{"compound": "CuFeO3 (01-15) surface", "space_group": "R-3", "method": "DFT-r2SCAN", "surface energy [J/m²]": 1.09}
{"compound": "Sc2Ni3Be (20-23) surface", "space_group": "P63/mmc", "system": "spin-restricted", "method": "DFT-r2SCAN", "surface energy [J/m²]": 1.95}